First-principles data

Calculations on thallium lead indium fluoride (TlPb2InF8) (space group No. 10) with r2SCAN shifted to the HSE06 gap yield a threshold energy for direct absorption of 1 per micrometer of 4.68 eV, a theoretical absorption onset energy minus bandgap of 0.34 eV, a threshold energy for direct absorption of 10 per micrometer of 5.37 eV, an optical absorption coefficient for vertical transitions at a wavelength of 589 nm of 0.00 per μm and an ideal solar cell efficiency η (thickness L = 0.5 μm, direct absorption) of 0.0 %.
Calculations on strontium indium germanide (Sr5InGe2) (space group No. 140) with r2SCAN yield a density of states at the Fermi level of 0.29 per eV per atom.